{"formula": "yttrium aluminium monoclinic (Y4Al2O9)", "xc": "MACE-MPA-0+D3(BJ) (machine-learned potential)", "ΔH_f [eV atom⁻¹]": -3.6}
{"formula": "monoclinic C4 Cr1 Mo2 N2 Nb3", "sg": "C2/m", "xc": "PET-OMat-S (machine-learned potential)", "remark": "not the ground state", "ΔH_f [eV atom⁻¹]": -0.3}
{"formula": "trigonal Ga2 In1 Ni2", "sg": "P-3m1", "xc": "MACE-MPA-0 (machine-learned potential)", "ΔH_f [eV atom⁻¹]": -0.3}
{"formula": "trigonal Ag1 Al6 Cu2 Ni1", "sg": "P3m1", "xc": "r²SCAN", "ΔH_f [eV atom⁻¹]": -0.3}